Calculated properties

Formula; System; Functional; Remark; Log10 of the uptake rate on Ru(0001) over that on SiOCH (250 °C); Log10 of the uptake rate on Ru(0001) over that on SiOCH (350 °C)
bare Ru(0001) versus methylated amorphous SiO2 (a model of SiOCH), with 2.8 Si-CH3 and 1.4 OH per nm²; "initial uptake of tricarbonyl(trimethylenemethane)ruthenium after the inhibitor bis(dimethylamino)dimethylsilane (100 Pa; a full layer wherever it stays), precursor at 10 Pa"; transition-state theory on r2SCAN+rVV10 (no better than guessing on published processes); "this method missed its lab check on sticking probabilities; first steps on ideal surfaces, not a film's selectivity; one patch of a glass that a learned potential made; the slab may have a lower form; this approach missed its lab check on selectivity; uptake on Ru(0001) may be too high; uptake on SiOCH may be too high"; 10.6; 8.8